| compound | symmetry | method | remark | highest phonon wavenumber at q = 0 (without LO–TO splitting) [cm⁻¹] |
|---|---|---|---|---|
| tetragonal SrHN | I4mm, tetragonal | DFT-PBEsol | without LO-TO splitting | 3244 |
| orthorhombic PtRh2 | Pnma, orthorhombic | DFT-PBEsol | without LO-TO splitting | 229 |
| Fe4CoGa | P4/mmm | DFT-PBEsol | without LO-TO splitting | 293 |
| tetragonal AlFe4Hf5 | P4/mmm, tetragonal | DFT-PBEsol | without LO-TO splitting | 279 |